## YLuO3 (11-20) in R3c, #161, 11.4 Å thick film
PBEsol results
electron affinity: 2.34 eV